First-principles data

bare NiAl(110) surface, ordered monolayer of the phosphonic acid C12H24F3O3P (R-PO(OH)2 → RPO3H* + ½ H2, R = 12,12,12-trifluorododecyl); BEEF-vdW on rev-vdW-DF2 geometries (remark: not checked against measurements; a small difference, which magnifies errors); reaction energy per added molecule (on going from 2.89 to 3.46 per nm², negative if favourable): -3.0 eV; reaction energy per added molecule (on going from 3.46 to 4.33 per nm², negative if favourable): -3.0 eV
bare Pd(111) substrate, ordered monolayer of the thiol C10H5F17S (R-SH → RS* + ½ H2, R = 1H,1H,2H,2H-perfluorodecyl); BEEF-vdW on rev-vdW-DF2 geometries (remark: not checked against measurements; r2SCAN+rVV10's magnetism here may be an artefact; a small difference, which magnifies errors); reaction energy per added molecule (on going from 2.54 to 3.05 per nm², negative if favourable): -0.7 eV; reaction energy per added molecule (on going from 3.05 to 3.81 per nm², negative if favourable): -2.6 eV
bare TiN(100) surface, ordered monolayer of the alkyne C12H5F17 (R-C≡CH → RCC* + ½ H2, R = 1H,1H,2H,2H-perfluorodecyl); r2SCAN+rVV10 on rev-vdW-DF2 geometries (remark: not checked against measurements; a small difference, which magnifies errors); reaction energy per added molecule (on going from 2.80 to 3.20 per nm², negative if favourable): -1.3 eV; reaction energy per added molecule (on going from 3.20 to 3.74 per nm², negative if favourable): -1.2 eV
bare tetragonal SrTiO3(001), SrO-ended, ordered monolayer of the thiol C4H10S (R-SH → RS* + H*, R = butyl, H* on a surface anion); BEEF-vdW on rev-vdW-DF2 geometries (remark: not checked against measurements; a small difference, which magnifies errors; at one density or more, protons moved, so the layer isn't quite the equation's product); reaction energy per added molecule (on going from 3.30 to 4.95 per nm², negative if favourable): -0.9 eV
bare Co(0001) substrate, ordered monolayer of the sulfonic acid C10H5F17O3S (R-SO3H → RSO3* + ½ H2, R = 1H,1H,2H,2H-perfluorodecyl); rev-vdW-DF2 (remark: not checked against measurements; a small difference, which magnifies errors); reaction energy per added molecule (on going from 2.72 to 3.17 per nm², negative if favourable): -1.8 eV; reaction energy per added molecule (on going from 3.17 to 3.81 per nm², negative if favourable): -2.1 eV
4H-SiC(0001), with one OH on each top Si atom, ordered monolayer of the aminosilane C8H21NSi (O-H* + R-SiMe2(NMe2) → O-SiMe2R* + HNMe2, R = butyl); BEEF-vdW on rev-vdW-DF2 geometries (remark: not checked against measurements; on the hexagonally stacked one of this polytype's two terraces; a small difference, which magnifies errors); reaction energy per added molecule (on going from 2.04 to 2.44 per nm², negative if favourable): 1.4 eV
bare Ga<sub>2</sub>O<sub>3</sub>(010) in its β phase, ordered monolayer of the thiol C12H26S (R-SH → RS* + H*, R = dodecyl, H* on a surface anion); optB88-vdW on rev-vdW-DF2 geometries (remark: not checked against measurements; the uncoated surface has a lower, rebuilt form; a small difference, which magnifies errors; at one density or more, includes a rearrangement of the surface); reaction energy per added molecule (on going from 2.91 to 4.37 per nm², negative if favourable): -2.8 eV
pristine (0001) surface of hexagonal La<sub>2</sub>O<sub>3</sub>, ordered monolayer of the amine C4H11N (R-NH2 → RNH2*, R = butyl); BEEF-vdW on rev-vdW-DF2 geometries (remark: not checked against measurements; a small difference, which magnifies errors); reaction energy per added molecule (on going from 2.99 to 3.74 per nm², negative if favourable): -0.4 eV; reaction energy per added molecule (on going from 3.74 to 4.99 per nm², negative if favourable): 0.6 eV